Computed values

When a Ga atom (bonded to 4 O; 3.56 Å from the defect) at an O vacancy (charge +2; the missing O was bonded to 1 In and 2 Ga; nearest metals Ga at 1.7 Å, Ga at 2.3 Å, In at 2.5 Å, Ga at 3.0 Å and Ga at 3.2 Å) in amorphous In-Ga oxide (In:Ga = 1:5) is calculated with LAK on r²SCAN geometries (remark: such values missed their lab check; a learned potential made the glass; the sign means little, as η is near 1), the ⁷¹Ga QCC (C_Q) is 7.1 MHz.